RuNi (P4/mmm) by AM05 -> electronic DOS in a window of about ±0.2 eV centered on the Fermi energy 1.349 states/eV per atom, average vF 3.808 10⁵ m/s
(010) Pt3Se4Te2 surface (C2/m), t_film = 3.9 Å by r2SCAN+rVV10 -> electronic DOS in a window of about ±0.2 eV centered on the Fermi energy 0.156 states/eV per atom
(001) NbTa2C3 surface (Immm), t_film = 14.3 Å by DFT (PBEsol) -> electronic DOS in a window of about ±0.2 eV centered on the Fermi energy 0.413 states/eV per atom
yttrium monochloride (YCl) (R-3m) by PBE+D3(BJ) -> electronic DOS in a window of about ±0.2 eV centered on the Fermi energy 1.607 states/eV per atom, average vF 0.871 10⁵ m/s
(11-20) CoPdO2 delafossite surface, t_film = 7.0 Å by DFT (PBEsol) -> electronic DOS in a window of about ±0.2 eV centered on the Fermi energy 0.547 states/eV per atom
(111) HgPt3 surface (Pm-3m), t_film = 4.6 Å by optB88-vdW (remark: doubtful) -> electronic DOS in a window of about ±0.2 eV centered on the Fermi energy 1.318 states/eV per atom
TiZrC2 (Pmmn) by DFT (PBEsol) -> electronic DOS in a window of about ±0.2 eV centered on the Fermi energy 0.151 states/eV per atom
Ni4Fe (C2/m) by optB88-vdW -> electronic DOS in a window of about ±0.2 eV centered on the Fermi energy 1.253 states/eV per atom, near-EF spin polarization -73.46 %, largest single-site spin moment (m_max) 2.724 μ_B